First-principles data

Calculations on gaseous TaCl4(OH2) (name: aquatetrachlorotantalum) with ωB97M-V//ωB97X-D3(BJ) (remark: not checked against measurements) yield an EA (adiabatic) of 1.75 eV.
Calculations on F-43m 3C-SiC with As impurities filling 3.12% of the Si sites (N_As = 1.5×10²¹ cm⁻³) (regularly spaced neutral dopants, constrained to the pristine r2SCAN cell, no SO coupling) with TASK on r2SCAN geometries (remark: not checked against measurements) yield an E$_{F}$ − E$_{C}$ (undoped host with the same number of electrons in jellium) of 0.691 eV.
Calculations on gaseous Mo(CO)5(CNMe) (name: pentacarbonyl(methyl isocyanide)molybdenum) with binary-encounter-Bethe (BEB) theory on Hartree-Fock orbitals with an ωB97M-V threshold (remark: not checked against measurements; its ionization threshold is unsure; Hartree-Fock's electronic state may differ from DFT's) yield an electron collisional ionisation rate coefficient in a Maxwellian plasma with kT_e = 2 eV of 1.4e-15 m³/s, an electron collisional ionisation rate coefficient in a Maxwellian plasma with kT_e = 3 eV of 7.1e-15 m³/s, an electron collisional ionisation rate coefficient in a Maxwellian plasma with kT_e = 5 eV of 3.4e-14 m³/s and an electron collisional ionisation rate coefficient in a Maxwellian plasma with kT_e = 10 eV of 1.6e-13 m³/s.
With CCSD(T)//ωB97X-D3(BJ), we obtain for gaseous OSiMe3 (name: trimethylsiloxyl radical) an EA (adiabatic) of 3.05 eV.
Calculations on O-vacancy defect in low-density a-InGaZnO$_{4}$ (4.75 g cm⁻³) (sample #7, 168 atoms) with DD-PBE0 + transition-state theory with r2SCAN prefactors (remark: a learned potential made the glass; not checked against measurements) yield a log10 of the defect diffusion coefficient in cm²/s for charge state +2 at 100 °C of -25.5, a log10 of the defect diffusion coefficient in cm²/s for charge state +2 at 200 °C of -20.8, a log10 of the defect diffusion coefficient in cm²/s for charge state +2 at 300 °C of -17.7 and a log10 of the defect diffusion coefficient in cm²/s for charge state +2 at 400 °C of -15.6.
With DD-PBE0 on HSE06 geometries, we obtain for the vacancy–fluorine complex (V$_{\mathrm{Ge}}$–F$_{\mathrm{O}}$) in rutile GeO$_{2}$ (charge -2, spin 1/2, about Cs symmetry, nucleus: Ge with 6 O at 1.77 to 1.95 Å, 3.36 Å from the atom with the most spin, mean of 2 alike) an e²qQ/h of ⁷³Ge of 47.1 MHz and an atomic spin population (Voronoi partitioning) of -0.001 electrons.
Calculations on antipolar orthorhombic (Pbca) HfO2 with uncompensated vacancies on 6.25% of the O sites (stress-free, Hf32O60 cell) with PBEsol (remark: not checked against measurements) yield a short lattice constant of the pseudocubic cell of 4.983 Å, an intermediate axis length of the pseudocubic unit cell of 5.002 Å and a longest pseudocubic lattice constant of 5.225 Å.
With r2SCAN-D4//PBE0-D3(BJ), we obtain for the gas-phase reaction SeHI → Se + HI (remark: not checked against measurements; the program warned about an electronic state; the products need a change of spin) a Δ‡H at 298 K (one step) of 218.9 kJ/mol.
With r2SCAN, we obtain for Ba on Ga's site in wurtzite GaN (P63mc) (charge -1) a smallest eigenvalue of the on-site force-constant matrix of Ba of 14.2 eV/Å², an intermediate principal on-site spring constant k$_{mid}$ of barium of 14.2 eV/Å² and an on-site force constant of Ba along the stiffest direction of 15.1 eV/Å².
With r2SCAN+rVV10, we obtain for Y-doped layered hexagonal GaN (8.33% of cation sites, layers held flat) (Ga$_{44}$Y$_{4}$N$_{48}$ SQS supercell, one configuration, coherent with wurtzite (0001) at +1% biaxial strain) a mean Bader charge on Ga atoms of 1.69 e, a mean Bader charge on Y atoms of 2.00 e and a mean Bader charge on N atoms of -1.71 e.
Calculations on Pt on Si's site next to interstitial C in diamond cubic Si (Fd-3m) (charge -1, spin 1/2, about Cs symmetry, nucleus: Si with 1 C at 1.87 Å, 3 Si at 2.30 to 2.51 Å and 1 Pt at 2.40 Å, 1.87 Å from the atom with the most spin, mean of 2 alike) with DD-PBE0 on HSE06 geometries yield an atomic spin population (Voronoi partitioning) of 0.013 electrons.
Calculations on a Cl atom (in C3H7ClSi; bonded to Si, and to Ru of the surface) of reacted Si(nPr)Cl3 (split into C3H7ClSi (on O and Ru) and 2 × Cl (on Ru)) on O(2×2)/Ru(0001) surface with hcp-site O at 1/4 ML coverage (adsorbate coverage of 0.99 per nm²) with r2SCAN+rVV10 (remark: other products may be lower) yield a d(Cl–Si) of 2.25 Å, a Cl–Ru(surf) bond length of 2.55 Å and a height h above the top non-H atom of the adsorbate-free slab of 1.3 Å.
With PBE0-D3(BJ)//ωB97X-D3(BJ), we obtain for gaseous ZrO (name: zirconium monoxide) (remark: a ground state's spin is unsure) a singlet–triplet electronic energy gap (E$_{T}$ − E$_{S}$) of -0.06 eV.
With ωB97M-V/SMD//B3LYP-D4, we obtain for the reaction H$_{2}$O$_{2}$ + Sn(OH)$_{3}$(OIn(OH)$_{2}$(H$_{2}$O)) → In(OH)$_{2}$(OOH)(H$_{2}$O) + Sn(OH)$_{4}$ in aqueous solution (in pure water, 1 M undissociated molecules, continuum solvation only) (remark: checked against only a few measurements) a ΔG at 25 °C of 11.8 kJ/mol and an electronic reaction energy of 28.5 kJ/mol.
With rev-vdW-DF2 on r2SCAN+rVV10 geometries, we obtain for the reaction Si-C + HCl → Si-Cl + H-C of one molecule with one Si-C bond in hydrogenated amorphous silicon carbonitride (SiCN:H) with 39% H (modelled as Si36N22C28H54) (at one 1.89 Å bond picked for a low transition state and for a low product, with the attacked Si bonded to 1 H, 1 N and 2 C, and the leaving C to 1 H and 3 Si at angles of 90°, 110° and 146° to the bond) (remark: not checked against measurements; the glass is a bond-switching model) an insertion energy of the intact molecule from the gas phase to a site beside the bond in the empty glass of -0.45 eV.
Calculations on H interstitial in amorphous In-Ga-O (In:Ga = 1:2) (sample #6, 180 atoms) with HISS + transition-state theory with r2SCAN prefactors (remark: a learned potential made the glass; the activation energy is too high, to judge by measurements) yield a log10 of the defect diffusion coefficient in cm²/s at 100 °C, with the Fermi level at the CBM and trapping at charge -1 of -18.2, a log10 of the defect diffusion coefficient in cm²/s at 200 °C, with the Fermi level at the CBM and trapping at charge -1 of -14.7, a log10 of the defect diffusion coefficient in cm²/s at 300 °C, with the Fermi level at the CBM and trapping at charge -1 of -12.4 and a log10 of the defect diffusion coefficient in cm²/s at 400 °C, with the Fermi level at the CBM and trapping at charge -1 of -10.8.